HISS gives O vacancy in amorphous In–Ga–Zn–O with a cation ratio In:Ga:Zn of 3:2:1 (EF at the CBM, referenced to ½O2) (remark: a learned potential made the glass; not checked against measurements) a standard deviation of the defect formation energy across sites (q = +2) of 0.61 eV. r²SCAN gives a-In-Ga-Zn-O (In:Ga:Zn = 1:3:6) containing an F_i defect (EF at the CBM, referenced to ½F2) (remark: a learned potential made the glass; not checked against measurements) a standard deviation of the defect formation energy across sites (q = -1) of 0.30 eV.